Calculated properties

## Al2Ti2O7 in Fd-3m
HSE12s results
computed band-gap energy: 2.29 eV

## FeInPb in Ima2
PBEsol results
computed band-gap energy: 0.00 eV

## NiS2 in P63mc, -3.6% uniaxial strain along [11-20], other dimensions held
HSE06+D3(BJ) results
computed band-gap energy: 0.00 eV
experiment: unstrained NiS2 (pyrite, Pa-3): band gap 0.3 eV

## Sc2SeTe2 in R3m
r²SCAN+rVV10 results
computed band-gap energy: 0.63 eV